Computed values

NbWAl10 (P312), -1.5% biaxial strain in the (0001) plane by WC (remark: doubtful) => density of states within about 0.4 eV of the Fermi level 0.303 states/eV per atom
InGaAl2As2Sb2 (Pm), +2.4% biaxial strain in the (001) plane, other dimensions held by r²SCAN => energy relative to the unstrained cell 12.59 meV/atom, mean in-plane stress, positive in tension 2.942 GPa
CdHgZn3S5 (R3m), (11-20) plane strained biaxially by -1.5% by SevenNet-0 (machine-learned potential) => volume 22 Å³/atom
PTeAsSe2, sheet, uniaxial strain of +6% in the sheet plane, transverse to the shortest primitive vector by LAK (remark: doubtful: the k-points may have missed a band edge, or a crossing of bands) => ionization energy 4.6 eV